Calculated properties

Compound & Space group & System & Method & Result \\
\hline
DyZnAl & P$\bar{6}$2m & - & DFT-PBEsol & volume 19.7 Å³ per atom \\
CuAsSe & Pnma & $\mathrm{Cu_{i}}$ (q = 0), 24-atom cell & DFT-r2SCAN & maximum atomic displacement in the host lattice 0.111 angstrom \\